Simulation summary

trigonal Hg3Mg3Se4Te2 in P3m1 was studied in PBEsol, where its c44 equals 11.46 GPa, its Poisson's ratio ν_H in the Hill approximation equals 0.365, its polycrystalline longitudinal sound velocity equals 3.274 km s⁻¹, its speed of sound (shear waves, polycrystal) equals 1.511 km s⁻¹ and its θ_D^el equals 163.8 K.
Within SevenNet-0 (machine-learned potential), tetragonal AsCuSr in P4/nmm is found to have a c44 of 24.33 GPa, a Poisson's ratio ν_H in the Hill approximation of 0.306, a polycrystalline longitudinal sound velocity of 3.705 km s⁻¹, a speed of sound (shear waves, polycrystal) of 1.960 km s⁻¹ and a θ_D^el of 232.2 K.
Within PBEsol, tetragonal BaFScSi in P4/nmm is found to have a c44 of 22.47 GPa, a Poisson's ratio ν_H in the Hill approximation of 0.273, a polycrystalline longitudinal sound velocity of 4.412 km s⁻¹, a speed of sound (shear waves, polycrystal) of 2.465 km s⁻¹ and a θ_D^el of 281.7 K.
trigonal Al2C2NbZr3 in P3m1 was studied in MACE-MPA-0 (machine-learned potential), where its c44 equals 88.46 GPa, its Poisson's ratio ν_H in the Hill approximation equals 0.251, its polycrystalline longitudinal sound velocity equals 6.654 km s⁻¹, its speed of sound (shear waves, polycrystal) equals 3.837 km s⁻¹ and its θ_D^el equals 497.2 K.